Calculated properties

When ordered Si₀.₇₅Ge₀.₂₅O₂ (space group C2, monoclinic) is calculated with DFT (PBEsol), the directionally averaged hole effective mass (harmonic mean) is 2.342 m0.
We ran r²SCAN+D3(BJ) on a 2D form of rhombohedral molybdenum disulfide (3-layer slab) and found that its directionally averaged hole effective mass (harmonic mean) is 0.815 m0.
When Sc2Ge2Se3S2 (space group P-3m1) is calculated with DFT (LDA), the directionally averaged hole effective mass (harmonic mean) is 0.771 m0.
We ran revPBE+D3 on a 2D form of ordered InTe₀.₅Se₀.₅ (space group R3m, rhombohedral) (3-layer slab) and found that its directionally averaged hole effective mass (harmonic mean) is 1.076 m0.